Calculated properties

a-SiCN:H with 39 at.% H (modeled as Si₃₆N₂₂C₂₈H₅₄), reaction Si-CH3 + HF → Si-F + CH4 of one molecule with one Si-CH3 bond, one bond picked for low TS energy, initial length 1.87 Å, attacked Si coordination: 2 N + 2 C, leaving C coordination: 3 H + 1 Si (110°, 111°, 113° to the bond), values for the product; r²SCAN+rVV10 (remark: the glass is a bond-switching model); distance between the attacked Si and the F of the molecule: 1.62 Å